r²SCAN predicts that a (001)-oriented surface of tetragonal Nb6MoMn (I4/mmm) (outermost layer 2 Nb, subsurface MoMn and, on the other side, outermost layer 2 Nb, subsurface 2 Nb and MoMn) has a mean surface excess energy per unit area of 2.84 J/m^2 and an average of the principal surface stresses (mean of both faces, tension positive) of 2.7 N/m.

r²SCAN predicts that a (011)-oriented surface of orthorhombic Y4Rh3Zn (Pmmm) (outermost layer YRh, subsurface YRh and YRh and, on the other side, outermost layer YZn, subsurface YRh) has a mean surface excess energy per unit area of 1.43 J/m^2 and an average of the principal surface stresses (mean of both faces, tension positive) of 0.1 N/m.

r²SCAN gives a (01-12)-oriented surface of rhombohedral Sr4RuO6 (R-3c) (outermost layer O, subsurface 2 Sr and, on the other side, outermost layer O, subsurface Sr) a mean surface excess energy per unit area of 1.18 J/m^2 and an average of the principal surface stresses (mean of both faces, tension positive) of 1.0 N/m.

r²SCAN predicts that the (100) surface of TaFeRu2 (Fm-3m) (ending in TaFe over 2 Ru and, on the other side, ending in 2 Ru over TaFe) has a mean surface excess energy per unit area of 3.18 J/m^2 and an average of the principal surface stresses (mean of both faces, tension positive) of 3.1 N/m.

r²SCAN+rVV10 predicts that a (001)-oriented surface of monoclinic Cd2Sn2Sb3P (C2) (outermost layer Sb, subsurface Cd and, on the other side, outermost layer Cd, subsurface Sb) has a mean surface excess energy per unit area of 0.62 J/m^2 and an average of the principal surface stresses (mean of both faces, tension positive) of 1.3 N/m.

r²SCAN predicts that the (10-11) surface of Nb2RhAl3 (P63/mmc) (ending in Rh over 2 Al and, on the other side, ending in 2 Al over Nb) has a mean surface excess energy per unit area of 2.39 J/m^2 and an average of the principal surface stresses (mean of both faces, tension positive) of 2.5 N/m.

r²SCAN gives a (111)-oriented surface of Th6Mn23-type Zr6Fe23 (outermost layer 3 Fe, subsurface Fe and, on the other side, outermost layer Fe, subsurface 3 Fe) a mean surface excess energy per unit area of 2.33 J/m^2 and an average of the principal surface stresses (mean of both faces, tension positive) of 1.5 N/m.

r²SCAN+rVV10 gives a (33-1)-oriented surface of monoclinic CdZn2Se3 (Cc) (outermost layer CdZn2Se3, subsurface CdZn2Se3) a mean surface excess energy per unit area of 0.52 J/m^2 and an average of the principal surface stresses (mean of both faces, tension positive) of 0.3 N/m.

r²SCAN predicts that a (100)-oriented surface of orthorhombic LaNiC2 (Amm2) (outermost layer NiC2, subsurface La and, on the other side, outermost layer La, subsurface NiC2) has a mean surface excess energy per unit area of 1.59 J/m^2 and an average of the principal surface stresses (mean of both faces, tension positive) of 0.8 N/m.

r²SCAN predicts that the (100) surface of DyNiBi (F-43m) (ending in Ni over DyBi and, on the other side, ending in DyBi over Ni) has a mean surface excess energy per unit area of 1.24 J/m^2 and an average of the principal surface stresses (mean of both faces, tension positive) of 0.1 N/m.

r²SCAN gives a (100)-oriented surface of cubic SrVO3 (outermost layer SrO, subsurface VO2 and, on the other side, outermost layer VO2, subsurface SrO) a mean surface excess energy per unit area of 1.26 J/m^2 and an average of the principal surface stresses (mean of both faces, tension positive) of 2.9 N/m.

r²SCAN predicts that a (101)-oriented surface of tetragonal ZrNi2P2 (I4/mmm) (outermost layer Ni, subsurface P and, on the other side, outermost layer Zr, subsurface Ni) has a mean surface excess energy per unit area of 1.24 J/m^2 and an average of the principal surface stresses (mean of both faces, tension positive) of 1.2 N/m.